Calculated properties

Compound  Symmetry  Functional  Result
protactinium(IV) iodide (PaI₄)  #15  r2SCAN+rVV10 shifted to the HSE06 gap  direct absorption edge (α = 1 μm⁻¹) 2.87 eV; computed excess of the optical onset over the energy gap 0.01 eV; direct absorption edge (α = 10 μm⁻¹) 4.42 eV; direct absorption coefficient at 589 nm 0.00 per μm; ideal PCE at 0.5 μm absorber thickness (direct transitions only) 1.9 %
elemental rubidium (Rb)  #70  r²SCAN  colour parameter L* 93; a* coordinate in CIELAB color space -2; b* 9; CIELAB chroma 9